| Crystal | Case | Method | Remark | Segregation energy relative to an interstitial site in bulk Rh (negative = favorable segregation) [eV] |
|---|---|---|---|---|
| oxygen at the Σ7 (321)[1̄11] symmetric tilt grain boundary in fcc rhodium | substituting on the most open Rh site, one solute atom per 0.81 nm² | r2SCAN meta-GGA | this method missed its lab check | -0.82 |